* CuZnVO4 (I212121): r2SCAN+U+rVV10 net magnetic moment μ 0.0 μB/atom
* InTiO3 (P-3): r2SCAN+U net magnetic moment μ 0.0 μB/atom
* MnFeHfN3 (P63mc): r2SCAN meta-GGA net magnetic moment μ 0.0 μB/atom
* Cr6PdGa4 (P4/mmm): r2SCAN meta-GGA (remark: the magnetic order is undecided) net magnetic moment μ 0.0 μB/atom
* Li13Co8Ni8H15 (I4/mmm): r2SCAN meta-GGA (remark: the magnetic order is undecided) net magnetic moment μ 0.5 μB/atom
* BeAlAsTe (Pmn21): r2SCAN+rVV10 net magnetic moment μ 0.0 μB/atom
* HgBe4Se5 (P-4m2): r2SCAN+rVV10 net magnetic moment μ 0.0 μB/atom
* LiAgFeNbO5 (C2): r2SCAN meta-GGA net magnetic moment μ 0.0 μB/atom
* Al2B (P2/m): r2SCAN meta-GGA net magnetic moment μ 0.0 μB/atom
* LiMoO3 (R3c): vdW-DF3-opt2 net magnetic moment μ 0.0 μB/atom
* NiAl2ZrN4 (Pmm2): r2SCAN meta-GGA (remark: the magnetic order is undecided) net magnetic moment μ 0.0 μB/atom
* Sm5Co7BH9 (P4/nmm): revTPSS (remark: 4f moments left out; the magnetic order is undecided) net magnetic moment μ 0.5 μB/atom
* VWSi2 (P4/nmm): r2SCAN meta-GGA net magnetic moment μ 0.0 μB/atom
* Ba8Mn3Os4WO24 (R-3m): r2SCAN+U (remark: the magnetic order is undecided) net magnetic moment μ 0.0 μB/atom
* Al3C (P21/c): r2SCAN meta-GGA net magnetic moment μ 0.0 μB/atom
* lithium nickel vanadate (LiNiVO4) (C2/c): r2SCAN+U net magnetic moment μ 0.0 μB/atom